DFT (PBEsol) gives Pd3PtGe2V2 (Pm) a ρ of 11.05 g/cc, a nearest-neighbor distance averaged over all atoms of 2.594 Å, a lattice parameter a of 4.565 Å, a lattice constant b of 4.405 Å, a lattice constant c of 5.693 Å and a conventional-cell β of 91.02 deg.

SevenNet-0 (machine-learned potential) predicts that L10 TiGa (P4/mmm) (+1.6% biaxial strain in the (001) plane) has an energy difference ΔE with respect to the unstrained lattice of 2.631 meV atom⁻¹ and an average in-plane stress (σxx + σyy)/2 (tensile > 0) of 1.540 GPa.

DFT-LDA gives Ba2CoNbO6 (P4/mmm) (remark: doubtful: it includes the strain energy of another functional's geometry) a ΔEf of -2.73 eV atom⁻¹.

r2SCAN meta-GGA gives In2Sc5N7 (#166) (+1.5% biaxial strain in the (0001) plane) an electron effective mass of 0.55 m_0.

DFT (PBEsol) predicts that InTaS2 (#187) has a ΔEf of -0.95 eV atom⁻¹.

PET-OMat-S+D3(BJ) (machine-learned potential) predicts that ZrC2O6 (#21) (at 1.5 GPa) has a V/N of 12.4 Å3/atom.

PBE+U predicts that Sn6Fe6Eu (#63) has a lattice parameter a of 9.058 Å, a lattice constant b of 18.85 Å and a lattice constant c of 5.436 Å.

PBE+U gives NiMo2RbO7 (#13) a lattice parameter a of 8.639 Å, a lattice constant b of 5.112 Å, a lattice constant c of 7.260 Å and a conventional-cell β of 101.5 deg.